DFT results

Crystal & Space group & System & Theory & Remark & Result \\
\hline
wurtzite beryllium selenide & P6_3mc & - & r2SCAN & - & volume 17.3 Å³/atom \\
lithium bismuthate & R3c & lattice fixed to that of LiNbO3 & PBEsol & doubtful & mean electronic relative permittivity 6.346; long-wavelength refractive index (mean over directions) 2.519 \\
cobalt trichloride & R-3 & - & LDA & - & volume 18.5 Å³/atom \\
WReS2Te2 & Cm & at 4 GPa & r²SCAN+D3(BJ) & - & volume 20.1 Å³/atom \\
Nb3TiC2Sn2 & P3m1 & - & HSE06 & - & calculated band gap 0.00 eV \\
GaNiIrSc & P6_3mc & - & r2SCAN & - & density of states within about 0.2 eV of the Fermi level 0.556 states/eV per atom \\
Pb2MoWO8 & I-4 & - & AM05 & - & hole mass (harmonic mean over directions) 1.500 m_e \\
CoGe4 & P3_121 & lattice fixed to that of RuGe4 & SevenNet-0 (machine-learned potential) & - & shear modulus (Hill average) 17.40 GPa; Young's modulus (Hill average) 46.83 GPa; elastic constant C11 73.65 GPa; elastic constant C12 44.03 GPa; elastic constant C13 35.89 GPa; elastic constant C33 76.76 GPa \\
PtCu3Al4 & P4/mmm & - & optB88-vdW & - & calculated band gap 0.00 eV \\
Ba3O & Cmme & - & LDA & - & density of states within about 0.2 eV of the Fermi level 1.196 states/eV per atom \\
HgSnAs2 & Pmm2 & - & r2SCAN & doubtful: it includes the strain energy of another functional's geometry & energy relative to the I-42d order 21.32 meV/atom \\
Ni2Co2Ti3ZrGe4 & Pm & external pressure of 6 GPa & PBEsol & - & density of states within about 0.4 eV of the Fermi level 0.723 states/eV per atom \\